First-principles data

Q: What does DFT (PBEsol) give for Ca$_4$F$_2$O$_3$ (space group C2/m)?
A: The CBM effective mass is 0.52 m₀.